First-principles data

DFT-r2SCAN gives LaInAl3 (Imma) a Drude plasma energy ħΩ_p of 4.20 eV, a square root of the mean-square Fermi velocity of 6.49 ×10⁵ m/s, a ρλ of 19.7 ×10⁻¹⁶ Ω m², a smallest intraband plasma frequency of 3.42 eV, a max. plasma freq. of 5.30 eV and a best-axis ρλ of 13.9 ×10⁻¹⁶ Ω m².
DFT-r2SCAN gives Sc2ZrGa3 (Cmmm) an enthalpy of formation of -0.57 eV/atom.
r2SCAN shifted to the HSE06 gap gives YTiO3F (C2/m) an absorption threshold for vertical transitions at α = 1 μm⁻¹ of 5.34 eV, a calculated absorption onset energy minus bandgap of 0.07 eV, an absorption threshold for vertical transitions at α = 10 μm⁻¹ of 5.50 eV, an α_direct at λ = 589 nm of 0.00 per μm and an ideal solar cell efficiency η (thickness L = 0.5 μm, direct absorption) of 0.0 %.
DFT-r2SCAN gives NiTe (R3m) an interband contribution to ε2 at 0.5 eV of 66, an interband contribution to ε2 at 0.75 eV of 35, an interband contribution to ε2 at 1 eV of 28, an interband contribution to ε2 at 1.25 eV of 31, an interband contribution to ε2 at 1.5 eV of 25 and an interband contribution to ε2 at 2 eV of 18.
DFT-r2SCAN gives AuZn2Sn4 (R-3m) a real part ε1 of the complex permittivity for 633 nm light of -25 and a dielectric loss factor ε″ at 633 nm wavelength of 23.
DFT-r2SCAN gives Na2CoH5 (P4/mmm) a hull distance of 25 meV atom⁻¹, a cohesive energy of 2.55 eV/atom and a crystallographic density Dx of 2.23 g cm⁻³.
DFT-r2SCAN predicts that Rb4PaO5 (I4) has a mean atoms-in-molecules (AIM) charge on Rb of 0.83 e, a mean atoms-in-molecules (AIM) charge on Pa of 2.82 e and a mean atoms-in-molecules (AIM) charge on O of -1.23 e.
DFT-r2SCAN gives Ti2PdAu2 (C2/m) a titanium 3d density of states at the Fermi energy per eV per titanium atom of 0.89, a palladium 4d density of states at the Fermi energy per eV per palladium atom of 0.12 and a gold 5d density of states at the Fermi energy per eV per gold atom of 0.061.